Simulation summary

compound & space group & theory & E$_f$ [eV/atom] \\
\hline
AcBeUN$_3$ & P2$_1$/m & r²SCAN & -1.41 \\
Ba8PdZn2 & C2/m & r²SCAN+rVV10 & -0.13 \\